Task: estimate the r2SCAN molecular dynamics result for one impact of a neutral 25 eV Ar atom on α-cristobalite SiO2(101) with 4.9 F per nm² (incident along the normal, on a line that passes 0.67 Å from F 0.9 Å above the top and 1.21 Å from Si 0.6 Å below the top, slab at 0 K) (remark: not checked against measurements; one trajectory, not a mean).
Answer: kinetic energy retained by the reflected argon 2.76 eV, final-to-initial energy ratio of scattered Ar 11.0 %, outgoing angle of the reflected argon atom with respect to the surface normal 33 ° and lab-frame scattering angle of reflected Ar w.r.t. its incident direction 147 °